Simulation summary

Within r2SCAN, Ca2PtSi3 (space group Fmmm, orthorhombic) is found to have a plasma frequency ω_p of 3.20 eV, a v_F,rms of 4.95 ×10⁵ m/s, a product of electrical resistivity ρ and carrier mean free path λ of 25.0 ×10⁻¹⁶ Ω m², a minimum plasma frequency of 2.16 eV, a largest principal plasma frequency of 3.77 eV and a resistivity–mean free path product along the best axis of 18.4 ×10⁻¹⁶ Ω m².